Within r2SCAN, BaIrP [P4/nmm] is found to have a mean atomic volume of 27 Å^3/atom. The (001) surface of Gd2PtAl4Si2 [I4/mmm] was studied in r2SCAN, where its r2SCAN H2* dissociation barrier equals 0.52 eV, its r²SCAN barrier height E_b for dissociative chemisorption of gaseous H2 equals 0.34 eV, its final-state energy for H2 dissociation onto adjacent sites (r2SCAN) equals -0.34 eV, its r2SCAN saddle-point energy for H2 dissociation equals 0.34 eV and its E_ad (intact H2, r2SCAN) equals -0.17 eV. CaYCuCl6 [No. 149] was studied in r²SCAN+rVV10, where its mean atomic volume equals 25 Å^3/atom. Within r2SCAN, ZrO2: monoclinic ZrO2 with 1 N, 1 Ti and 1 H added, and 1 Zr removed, in charge state −2, structure f84947 is found to have a net change in energy since the start of -3.14 eV. Within r2SCAN, the (103) facet of LaRh2Ge2 [No. 139] is found to have a work function of 3.9 eV. Within our DFT code (LDA), ⅓ Br + ⅓ N + ⅓ OH on Si(111) at +2.5% strain (remark: counted from the hydrogen-terminated face) is found to have an additional surface stress of 4.89 N/m. The (100) surface of PdAsP [P213] was studied in RPBE, where its S adsorption energy (RPBE) equals -0.24 eV. Within r2SCAN, Cu2TiGeS4 [Cm] is found to have a ρ_calc of 4.49 g/cm^3, a formation energy ΔE_cp relative to the most competing phases of 86 meV/atom and a density of states at the Fermi level of 0.13 per eV per atom. Within our DFT code (r²SCAN), Ge with 10% Si, doped with 10^20.1 cm⁻³ Ga, grown at 800 °C is found to have a log₁₀ of the hole density in cm⁻³ of 20.10, a log₁₀(solubility/cm⁻³) of 20.86 and a thermodynamic supersaturation of -0.527 eV. Li2CaO2 [No. 164] was studied in r2SCAN, where its ρ_calc equals 2.75 g/cm^3, its formation energy ΔE_cp relative to the most competing phases equals 14 meV/atom and its cohesive energy equals 4.65 eV per atom. Within DD-r²SCANH with spin-orbit coupling, CsLiWO4 [No. 82] is found to have a calculated E_g of 8.5 eV. rocksalt CaO was studied in r2SCAN, where its ρ_calc equals 3.38 g/cm^3 and its cohesive energy equals 5.68 eV per atom. When it is measured, the density is 3.32 g/cm³ (293 K, approximate) and the cohesive energy is 5.55 eV per atom. Within r²SCAN+rVV10, CsHf2P3 [P-3m1] is found to have a mean atomic volume of 23 Å^3/atom. TiN on 1.2 nm HfO2 and 0.4 nm SiO2, oxygen plane with 2 C and 1 N was studied in PBE, where its work of separation per unit area equals 8.23 J/m². Within VASP (mBJ), Ga4As3Sb at a strain of +1% is found to have a spontaneous radiative recombination coefficient B of 0.435 10⁻¹⁰ cm³/s, a log₁₀ of the direct e-e-h Auger–Meitner coefficient C_n of -30.12 cm⁶/s and a height of the lowest side valley (X or L) of 0.338 eV. Within HSE with 33% exact exchange, CuGaSe2 with 10^19 lithium dopant atoms per cubic centimetre, synthesized at 600 °C with the anion share set to 1 and the copper share to 1 is found to have an acceptor level E_A of 0.0408 eV. NbO(AsO4) [No. 5] was studied in r²SCAN+D4, where its mean atomic volume equals 12 Å^3/atom. Sc2O2ICl [Pmmn] was studied in HSE06+D3, where its calculated direct band gap equals 3.27 eV, its ρ_calc equals 3.95 g/cm^3 and its formation energy ΔE_cp relative to the most competing phases equals 35 meV/atom. Within r2SCAN, Tl2Cu9Se6 [P422] is found to have a net magnetic moment μ of 0.0 μB per atom. Within r²SCAN+rVV10, 2H-GaP is found to have an enthalpy of formation of -0.5 eV per atom. Experiment gives GaP (zincblende, F-43m) a formation enthalpy of -102.5 kJ/mol (300 K). Within PBE, RbKSi2H6 [No. 166] is found to have a mean atomic volume of 20 Å^3/atom. Within r²SCAN+rVV10, the (11-2) surface of SbO(PO4) [C2/c] is found to have a surface energy σ of 1.3 J/m². Within r2SCAN, Sr2H3Br [No. 164] is found to have an enthalpy of formation of -1.1 eV per atom. Within PBE, the H–Si–CH2–Si(NH)(O)–OCH3 surface dimer (ε = −1%) is found to have a strain plus steric repulsion energy of 1.43 eV per dimer and an ionization energy (IE) of 3.05 eV.